r2SCAN+D4 run on HgZn2S3 (#36), (010)-oriented surface, 10.2 Å thick finished: specific surface energy = 0.57 J/m^2
r2SCAN+D3(BJ) run on Ta2VO6 (#136), S-for-O substitution (site 2 of 2), site fraction 1/24 (remark: not the ground state) finished: net magnetic moment of the simulation cell (spin only) = 12 Bohr magnetons, largest local spin magnetic moment μ_spin = 2.249 Bohr magnetons
r²SCAN run on ScPt2Si2 (#129), Ti-for-Sc substitution, site fraction 1/8 finished: substitution energy = 1.26 eV
PBEsol run on CsH6AsC2Se2 (C2/c), neutral Cs vacancy, 48-atom cell finished: net magnetic moment of the simulation cell (spin only) = 0.997 Bohr magnetons, largest local spin magnetic moment μ_spin = 0.097 Bohr magnetons
HSEsol run on TaFe2Al (#123), Si-for-Al substitution, site fraction 1/8 finished: calculated HOMO-LUMO gap = 0.000 eV, largest local spin magnetic moment μ_spin = 0.177 Bohr magnetons
r2SCAN+SOC run on RuRhPt2Al4 (#99) finished: calculated bandgap = 0.00 eV
r²SCAN run on Pb3Sn3SSe5 (#156), Sb-for-Sn substitution (site 2 of 3), site fraction 1/12 (remark: doubtful) finished: substitution energy = 0.92 eV
r²SCAN run on B5N4As (#44) finished: formation energy = -0.58 eV per atom
r²SCAN run on LaScP (#139), Zr-for-Sc substitution, 25% Zr doping finished: a-axis lattice constant = 4.224 angstrom, cell length c = 15.87 angstrom, ⟨d⟩ from the doped site to its 8 NNs = 2.901 angstrom, ΔV_atom/V_atom = -0.364 %
LAK run on CaAg4Al8Si (#99), neutral Si antisite on the Ag site (site 2 of 4), 28-atom simulation cell, with respect to the elemental phases (remark: doubtful: it includes the strain energy of another functional's geometry) finished: E_f = -0.14 eV
r²SCAN run on Li2BF5 (Fddd), Zn substituting for B, 1 in 4 finished: net magnetic moment of the simulation cell (spin only) = 1 Bohr magnetons, largest local spin magnetic moment μ_spin = 0.209 Bohr magnetons
mBEEF run on K2PtSb2 (#63), (100)-oriented surface, 10.3 Å thick finished: workfunction = 3.32 eV
LDA run on Rb2PdSe2 (#71), (100)-oriented surface, 3.8 Å thick (remark: doubtful: it includes the strain energy of another functional's geometry) finished: specific surface energy = 0.70 J/m^2
HSE06 run on RuIr8 (I4/mmm), (110) surface, 5.7 Å film (remark: doubtful: it includes the strain energy of another functional's geometry) finished: specific surface energy = 3.36 J/m^2
r2SCAN+rVV10 run on Ti4CuAl (#123), neutral Ti monovacancy (next to 4 Al and 8 Ti), 24-atom simulation cell, with respect to the elemental phases (remark: doubtful: it includes the strain energy of another functional's geometry) finished: E_f = 2.50 eV
LDA run on Mg2Hg4MnZnTe8 (#121) finished: largest local spin magnetic moment μ_spin = 4.400 Bohr magnetons
r²SCAN run on TiCr2 (#227), Ta-for-Ti substitution, site fraction 1/8 finished: substitution energy = -0.26 eV
HSE06 run on SrHOCl (#186), (11-20)-oriented surface, 8.2 Å thick finished: ionisation energy = 7.03 eV
GW (G0W0 from r2SCAN) run on Cr2Ag2SbS6 (C2/m) finished: calculated max. energy gap near E_F = 0.802 eV, calculated HOMO-LUMO gap = 0.802 eV
LDA run on Sn3Ge13 (Cm), neutral Ge vacancy (site 4 of 9), 32-atom cell, Sn-rich (remark: doubtful: it includes the strain energy of another functional's geometry) finished: E_f = 2.38 eV
rev-vdW-DF2 run on B2 TiRu (Pm-3m), Cd substituting for Ti, 1 in 16 finished: mean density of states in a window of roughly ±0.4 eV centred on E_F = 0.306 states/eV per atom
r²SCAN run on Cu4Zn5 (#139) finished: volume = 12.7 A^3/atom
SCAN+rVV10 run on YZrN2 (#123), In-for-Y substitution, site fraction 1/8 (remark: doubtful: it includes the strain energy of another functional's geometry) finished: substitution energy = 4.74 eV
r²SCAN run on Cu4ZnHgGe2Se6Te2 (#38) finished: calculated bandgap = 0.00 eV